| formula | space group | theory | result |
|---|---|---|---|
| cesium thallium strontium bromide Cs₃Tl₃SrBr₈ | R3̄m, no. 166 | r²SCAN+rVV10 | electrons per atom (filled shells, Cs 5p) 6.0; band centre from the valence band top (filled shells, Cs 5p) -7.09 eV; electrons per atom (filled shells, Tl 6s) 2.0; band centre from the valence band top (filled shells, Tl 6s) -3.23 eV; electrons per atom (filled shells, Tl 6p) 0.8; electrons per atom (filled shells, Br 4p) 5.6 |
| cubic MoF₆ | - | r²SCAN+rVV10 | electrons per atom (filled shells, Mo 4d) 2.9; band centre from the valence band top (filled shells, Mo 4d) -3.36 eV; electrons per atom (filled shells, F 2p) 5.4; band centre from the valence band top (filled shells, F 2p) -1.22 eV |
| cesium protactinium vanadium oxide CsPaV₂O₈ | P3̄m1, no. 164 | r²SCAN | electrons per atom (filled shells, V 3d) 2.9; band centre from the valence band top (filled shells, V 3d) -2.60 eV; electrons per atom (filled shells, O 2p) 4.7; band centre from the valence band top (filled shells, O 2p) -1.67 eV |
| scandium zirconium indium nitride Sc₂ZrInN | P4/mmm, no. 123 | r²SCAN | electrons per atom (filled shells, In 5p) 2.7; band centre from the Fermi level (filled shells, In 5p) -2.38 eV; electrons per atom (filled shells, N 2p) 4.2; band centre from the Fermi level (filled shells, N 2p) -4.79 eV |
| TiCoPtAl intermetallic | F4̄3m, no. 216 | r²SCAN | electrons per atom (filled shells, Ti 3d) 2.9; band centre from the Fermi level (filled shells, Ti 3d) -2.74 eV; electrons per atom (filled shells, Co 3d) 7.8; band centre from the Fermi level (filled shells, Co 3d) -2.54 eV; electrons per atom (filled shells, Pt 5d) 8.9; band centre from the Fermi level (filled shells, Pt 5d) -4.84 eV |
| strontium chromium nitride Sr₆CrN₅ | P6₃/mcm, no. 193 | r²SCAN | electrons per atom (filled shells, Cr 3d) 4.6; band centre from the valence band top (filled shells, Cr 3d) -2.83 eV; electrons per atom (filled shells, N 2p) 4.6; band centre from the valence band top (filled shells, N 2p) -2.56 eV |
| lithium cadmium iodide Li₂CdI₄ | I4̄, no. 82 | r²SCAN+rVV10 | electrons per atom (filled shells, Cd 4d) 10; band centre from the valence band top (filled shells, Cd 4d) -7.55 eV; electrons per atom (filled shells, I 5p) 5.6; band centre from the valence band top (filled shells, I 5p) -1.20 eV |
| CsRb4K3F8 | R-3m | r²SCAN | electrons per atom (filled shells, Cs 5p) 5.9; band centre from the valence band top (filled shells, Cs 5p) -5.04 eV; electrons per atom (filled shells, Rb 4p) 6.0; band centre from the valence band top (filled shells, Rb 4p) -7.69 eV; electrons per atom (filled shells, K 3p) 6.0; band centre from the valence band top (filled shells, K 3p) -10.31 eV |
| cesium nickel antimonide Cs₂NiSb₂ | Cmcm, no. 63 | r²SCAN+rVV10 | electrons per atom (filled shells, Sb 5p) 3.9; band centre from the valence band top (filled shells, Sb 5p) -2.17 eV |
| calcium iridium oxide Ca₄Ir₆O₁₉ | I23, no. 197 | r²SCAN | electrons per atom (filled shells, Ir 5d) 6.4; band centre from the Fermi level (filled shells, Ir 5d) -4.31 eV; electrons per atom (filled shells, O 2p) 4.9; band centre from the Fermi level (filled shells, O 2p) -3.99 eV |
| calcium magnesium molybdenum nitride CaMg₂MoN₄ | Pmn2₁, no. 31 | r²SCAN | electrons per atom (filled shells, Mo 4d) 3.8; band centre from the valence band top (filled shells, Mo 4d) -3.26 eV; electrons per atom (filled shells, N 2p) 4.5; band centre from the valence band top (filled shells, N 2p) -1.71 eV |
| HfPdPt₂ intermetallic | P4/mmm, no. 123 | r²SCAN | electrons per atom (filled shells, Hf 5d) 2.8; band centre from the Fermi level (filled shells, Hf 5d) -4.60 eV; electrons per atom (filled shells, Pd 4d) 9.2; band centre from the Fermi level (filled shells, Pd 4d) -4.24 eV; electrons per atom (filled shells, Pt 5d) 9.0; band centre from the Fermi level (filled shells, Pt 5d) -4.45 eV |
| Ca₂Pt₃CuSn₄ intermetallic | P4̄m2, no. 115 | r²SCAN | electrons per atom (filled shells, Sn 5p) 3.0; band centre from the Fermi level (filled shells, Sn 5p) -3.32 eV |
| La8RuAg2N | P-1 | r²SCAN | electrons per atom (filled shells, La 5d) 2.1; band centre from the Fermi level (filled shells, La 5d) -1.34 eV; electrons per atom (filled shells, La 4f) 0.1; band centre from the Fermi level (filled shells, La 4f) -1.51 eV; electrons per atom (filled shells, Ru 4d) 7.3; band centre from the Fermi level (filled shells, Ru 4d) -2.12 eV |
| chromium manganese phosphide CrMnP₂ | Pmc2₁, no. 26 | r²SCAN | electrons per atom (filled shells, Cr 3d) 5.1; band centre from the Fermi level (filled shells, Cr 3d) -2.62 eV; electrons per atom (filled shells, Mn 3d) 5.7; band centre from the Fermi level (filled shells, Mn 3d) -3.08 eV; electrons per atom (filled shells, P 3p) 3.8; band centre from the Fermi level (filled shells, P 3p) -4.13 eV |
| NaPO₃NH₃ | P6₃, no. 173 | r²SCAN | electrons per atom (filled shells, P 3p) 1.2; band centre from the valence band top (filled shells, P 3p) -4.69 eV; electrons per atom (filled shells, O 2p) 5.1; band centre from the valence band top (filled shells, O 2p) -2.03 eV; electrons per atom (filled shells, N 2p) 4.3; band centre from the valence band top (filled shells, N 2p) -6.10 eV |
| silver iron fluoride Ag₅Fe₂F₁₂ | C2/m, no. 12 | r²SCAN+U | electrons per atom (filled shells, Ag 4d) 9.8; band centre from the valence band top (filled shells, Ag 4d) -1.32 eV; electrons per atom (filled shells, Fe 3d) 5.5; band centre from the valence band top (filled shells, Fe 3d) -7.48 eV; electrons per atom (filled shells, F 2p) 5.7; band centre from the valence band top (filled shells, F 2p) -4.45 eV |
| Y₄W₂Ge₃C₃ | C2/c, no. 15 | r²SCAN | electrons per atom (filled shells, Y 4d) 2.1; electrons per atom (filled shells, W 5d) 4.8; band centre from the Fermi level (filled shells, W 5d) -3.28 eV; electrons per atom (filled shells, Ge 4s) 1.4; band centre from the Fermi level (filled shells, Ge 4s) -8.94 eV; electrons per atom (filled shells, Ge 4p) 2.9 |
| DyFe₂SiC | Cmcm, no. 63 | r²SCAN | electrons per atom (filled shells, Dy 5d) 2.2; electrons per atom (filled shells, Fe 3d) 6.8; band centre from the Fermi level (filled shells, Fe 3d) -2.76 eV; electrons per atom (filled shells, Si 3p) 3.1; band centre from the Fermi level (filled shells, Si 3p) -3.75 eV; electrons per atom (filled shells, C 2p) 3.3 |
| Zr2Ni3RhSi4 | P-4m2 | r²SCAN | electrons per atom (filled shells, Zr 4d) 3.2; band centre from the Fermi level (filled shells, Zr 4d) -2.72 eV; electrons per atom (filled shells, Ni 3d) 8.9; band centre from the Fermi level (filled shells, Ni 3d) -2.98 eV; electrons per atom (filled shells, Rh 4d) 8.4; band centre from the Fermi level (filled shells, Rh 4d) -3.65 eV |
| K3Sc2PuS6 | C2/m | r²SCAN | electrons per atom (filled shells, S 3p) 4.9; band centre from the valence band top (filled shells, S 3p) -2.85 eV |
| YFe₂Ga intermetallic | Pmma, no. 51 | r²SCAN | electrons per atom (filled shells, Ga 4p) 2.5; band centre from the Fermi level (filled shells, Ga 4p) -2.56 eV |
| La₆Si₂ON | Fm3̄m, no. 225 | r²SCAN | electrons per atom (filled shells, La 5d) 1.9; band centre from the Fermi level (filled shells, La 5d) -2.07 eV; electrons per atom (filled shells, La 4f) 0.2; band centre from the Fermi level (filled shells, La 4f) -2.10 eV; electrons per atom (filled shells, Si 3p) 3.0; band centre from the Fermi level (filled shells, Si 3p) -2.00 eV |
| BaYMg₂ intermetallic | P4/mmm, no. 123 | r²SCAN | electrons per atom (filled shells, Ba 5p) 6.0; band centre from the Fermi level (filled shells, Ba 5p) -14.20 eV; electrons per atom (filled shells, Y 4d) 2.6; band centre from the Fermi level (filled shells, Y 4d) -1.04 eV |
| BaMgSiSe₄ | P2₁/m, no. 11 | r²SCAN+rVV10 | electrons per atom (filled shells, Ba 5p) 6.0; band centre from the valence band top (filled shells, Ba 5p) -13.28 eV; electrons per atom (filled shells, Si 3p) 2.3; electrons per atom (filled shells, Se 4p) 5.0; band centre from the valence band top (filled shells, Se 4p) -2.57 eV |
| monoclinic Fe₂(SO₄)₃ | - | r²SCAN+U | electrons per atom (filled shells, Fe 3d) 5.6; band centre from the valence band top (filled shells, Fe 3d) -5.89 eV; electrons per atom (filled shells, S 3p) 1.2; band centre from the valence band top (filled shells, S 3p) -6.24 eV; electrons per atom (filled shells, O 2p) 4.9; band centre from the valence band top (filled shells, O 2p) -2.99 eV |
| Cs₂InBi₂ intermetallic | C2/m, no. 12 | r²SCAN+rVV10 | electrons per atom (filled shells, Cs 5p) 5.9; band centre from the Fermi level (filled shells, Cs 5p) -9.80 eV; electrons per atom (filled shells, In 5s) 1.3; band centre from the Fermi level (filled shells, In 5s) -5.41 eV; electrons per atom (filled shells, In 5p) 1.9; electrons per atom (filled shells, Bi 6s) 1.7 |
| Ag₂In₆Sn intermetallic | C2/m, no. 12 | r²SCAN | electrons per atom (filled shells, Sn 5s) 1.4; band centre from the Fermi level (filled shells, Sn 5s) -7.15 eV; electrons per atom (filled shells, Sn 5p) 2.6; band centre from the Fermi level (filled shells, Sn 5p) -3.11 eV |
| Hf₆FeZn₅ intermetallic | Immm, no. 71 | r²SCAN | electrons per atom (filled shells, Hf 5d) 3.5; band centre from the Fermi level (filled shells, Hf 5d) -2.08 eV; electrons per atom (filled shells, Fe 3d) 6.8; band centre from the Fermi level (filled shells, Fe 3d) -1.93 eV; electrons per atom (filled shells, Zn 3d) 9.9; band centre from the Fermi level (filled shells, Zn 3d) -7.47 eV |
| tantalum silicide Ta₃Si | I4̄, no. 82 | r²SCAN | electrons per atom (filled shells, Ta 5d) 4.0; band centre from the Fermi level (filled shells, Ta 5d) -2.27 eV; electrons per atom (filled shells, Si 3p) 3.0; band centre from the Fermi level (filled shells, Si 3p) -3.86 eV |
| AgTe₂Cl | P2₁/c, no. 14 | r²SCAN+rVV10 | electrons per atom (filled shells, Cl 3p) 5.6; band centre from the valence band top (filled shells, Cl 3p) -2.79 eV |
| rubidium gallium fluoride Rb₃Ga₂F₉ | P6₃/mmc, no. 194 | r²SCAN | electrons per atom (filled shells, F 2p) 5.7; band centre from the valence band top (filled shells, F 2p) -1.06 eV |